Simulation summary

Q: What does r2SCAN give for ZrO2 (zirconium oxide) (P2_1/m, no. 11)?
A: The formation energy per atom is -3.7 eV/atom.
When ZrO2 (baddeleyite, P21/c) is measured, the formation enthalpy is -1100.6 kJ/mol.

Q: What does r2SCAN+U give for NiMn2V3(AsO4)6 (R3, no. 146)?
A: The calculated band gap is 1.2 eV.

Q: What does rev-vdW-DF2 give for HgCl2 (mercury chloride) (Pnma, no. 62)?
A: The ω_max(Γ) without LO-TO splitting is 361 cm-1 and the Raman shift of the most intense peak is 292.7 cm-1.

Q: What does r2SCAN give for the (110) face of Sr2IrO4 (strontium iridium oxide) (I4/mmm, no. 139)?
A: The E_vac − E_F is 4.4 eV.

Task: estimate the r2SCAN result for In3Se4 (indium selenide) (R-3m, no. 166).
Answer: intrinsic resistivity at 300 K 99 μΩ·cm

Q: What does r2SCAN+rVV10 give for MgIn2S4 (magnesium indium sulfide) (P4_122, no. 91)?
A: The calculated density is 4.12 g/cm^3, the energy relative to competing phases is -6 meV atom⁻¹ and the cohesive energy (E_coh) is 3.83 eV/atom.
In the lab, MgIn2S4 (spinel, Fd-3m) shows a density of 4.132 g/cm³ (X-ray density).

Q: What does B3LYP give for ordered Mg0.5Cd0.25Zn0.25O (I-42m, no. 121)?
A: The calculated minimum direct band gap is 3.32 eV, the calculated E_g (with SOC) is 3.32 eV, the calculated density is 4.60 g/cm^3 and the energy relative to competing phases is 42 meV atom⁻¹.

Q: What does Boltzmann equation in r2SCAN, with Ac's mass set to 164.9 give for Ac6NpO12 (actinium neptunium oxide) (R-3, no. 148) (temperature: 300, grain: 50, mass of: Ac, mass: 164.9)?
A: The r²SCAN BTE mode-averaged phonon linewidth normalized by frequency at 300 K with mass substitution on one element is 2.15 %, the share of κ_lat due to interband phonon tunnelling at 300 K (r2SCAN, Boltzmann equation, mass substitution on one element) is 8.16 %, the four-phonon contribution to the total scattering rate of heat-carrying phonons at 300 K with one element's mass modified (BTE, r2SCAN) is 4.2 % and the Λ_50 at 300 K (phonon BTE, r2SCAN, mass of one element changed) is 47.9 nm.

Task: estimate the r2SCAN result for the (0001) face of Sc3Zr2In3 intermetallic (P6_3/mcm, no. 193).
Answer: E_surf 1.3 J/m2

Task: estimate the r2SCAN result for the (211) face of Sr2PtN2 (strontium platinum nitride) (I4/mmm, no. 139).
Answer: E_surf 0.8 J/m2

Task: estimate the a photodiode's simulation (drift-diffusion, with HSE06's gap and AMSET on r2SCAN's bands) result for ZnGeO3 ilmenite (remark: for evenly absorbed light, since the calculation absorbs none).
Answer: photodiode cut-off frequency 9.13 GHz and saturation current density J_sat 5541.1 A/cm²

Q: What does r2SCAN give for TmSc2Bi (P4/mmm)?
A: The calculated density is 7.68 g/cm^3, the energy relative to competing phases is 167 meV atom⁻¹ and the total density of states (TDOS) at E_F is 0.78 per eV per atom.